diffusion of the pair of substitutional P and a vacancy on Si sites along the coincidence interface of tetragonal MoSi2(110) with Ti-terminated TiN(111), 4:9 lattice match, 0.1° rotation, strains of 0.9% and 0.6% in TiN by r2SCAN (remark: this method missed its lab check; an idealized interface) => segregation energy referenced to the identical defect in bulk MoSi2 (negative values favor segregation) -1.45 eV